1. aqueous [Ti(C6H4O2)(OH)2(H2O)2], distorted octahedral, singlet, ligand bound by 2 phenolic O; ligand, in any protonation state: catecholate: ωB97M-V/SMD//B3LYP-D4 with no outer waters lowest Wiberg bond order from Ti to the ligand's phenolic O 0.62, highest Wiberg bond order from Ti to the ligand's phenolic O 0.75, Wiberg bond index (WBI) between Ti and the hydroxo ligand 0.96, minimum Ti–water Wiberg bond order 0.25, maximum Ti–OH₂ Wiberg bond index 0.30